DFT results

* silanol-terminated SiO2 (α-cristobalite, (101) face) with 4.9 single ≡Si–OH sites per nm², C atom (in C4H11N2, which has no bond to the surface; bonded to 2 N and C) of reacted N,N'-dimethylacetamidine (turned into C4H11N2 (with H from the slab, with no bond to the surface)), coverage 0.61 × 10¹⁴ cm⁻²: r2SCAN ΔSCF on r2SCAN+rVV10 geometries (remark: not checked against measurements; other products may be lower; less sure, as electrons probably drifted into a level that the hole pulls down) core-level C 1s binding-energy shift (relative to C bonded to 2 N and C in gaseous HMe-amd) 1.75 eV, final-state (screening) part of the C 1s shift (relative to C bonded to 2 N and C in gaseous HMe-amd) -0.77 eV